First-principles data

1. interface model 3 of SiO2 on Si(001), Si dangling bond (backed by three Si, a centre of the Pb family) with added NH2 near the interface, depth in Si = 0.9 Å, relative to interface 1: r2SCAN (remark: one site in one model; the site was built around H, so may be tight; a lower structure may be missing; not checked against measurements) passivation reaction energy (negative if exothermic) exchanging atoms with N2 molecules and H2 molecules (Fermi level at mid-gap of Si) -2.23 eV, E(products) − E(reactants) for passivation by NH3 yielding 1/2 H2, with εF at silicon midgap -1.24 eV
2. V_O + NH near the interface of a-SiO2 on a-InGaZnO4 (model no. 2), at a depth of 0.4 Å in amorphous SiO2 from interface 1: HISS (remark: one site in one model; includes a wider rearrangement of the stack; not checked against measurements) defect passivation energy versus isolated N2 and H2 molecules, negative if exothermic, EF at mid-gap of amorphous InGaZnO4 -1.04 eV, ΔE for passivation by NH3 with H2 released, negative if exothermic, EF at mid-gap of a-InGaZnO4 0.19 eV
3. near-interface O vacancy with added NH, for a-Al2O3 on a-InGaZnO4, at a depth of 2.4 Å in amorphous InGaZnO4 from interface 1: HISS (remark: one site in one model; a nearby site is lower; a lower state of another sort isn't counted; a lower structure may be missing; not checked against measurements) defect passivation energy versus isolated N2 and H2 molecules, negative if exothermic, EF at mid-gap of amorphous InGaZnO4 1.09 eV, ΔE for passivation by NH3 with H2 released, negative if exothermic, EF at mid-gap of a-InGaZnO4 2.32 eV
4. Si dangling bond (backed by three O) with added NH2 near the interface of SiO2 on the polar faces of 4H-SiC, 4.6 Å from interface 1 on the amorphous SiO2 side, Si-face (0001) 4H-SiC/SiO2 interface: r2SCAN (remark: one site in one model; the site was built around H, so may be tight; a lower structure may be missing; not checked against measurements) passivation reaction energy (negative if exothermic) exchanging atoms with N2 molecules and H2 molecules (Fermi level at mid-gap of 4H-SiC) -3.20 eV, passivation reaction energy (negative if exothermic) from NH3, releasing 1/2 H2 (Fermi level at mid-gap of 4H-SiC) -2.21 eV
5. Si4O5N2 on a Si(001) substrate, Si dangling bond (backed by three Si, a model of the Pb1 centre) with added NH2 near the interface, depth in Si = 1.1 Å, relative to interface 2: r2SCAN (remark: one site in one model; the site was built around H, so may be tight; a lower structure may be missing; not checked against measurements) passivation reaction energy (negative if exothermic) exchanging atoms with N2 molecules and H2 molecules (Fermi level at mid-gap of Si) -1.46 eV, E(products) − E(reactants) for passivation by NH3 yielding 1/2 H2, with εF at silicon midgap -0.47 eV
6. Si dangling bond (backed by two Ge and one Si) with added NH2 near the interface of HfO2/SiO2 on Si0.75Ge0.25(001) strained to Si, depth 0.6 Å in Si0.75Ge0.25, interface 4 = lower (001) Si0.75Ge0.25 face meeting SiO2: HISS (remark: one site in one model; the site was built around H, so may be tight; a lower structure may be missing; the passivant also bonds to other atoms; not checked against measurements) passivation reaction energy (negative if exothermic) exchanging atoms with N2 molecules and H2 molecules (Fermi level at mid-gap of Si0.75Ge0.25) -1.89 eV, passivation reaction energy (negative if exothermic) from NH3, releasing 1/2 H2 (Fermi level at mid-gap of Si0.75Ge0.25) -0.67 eV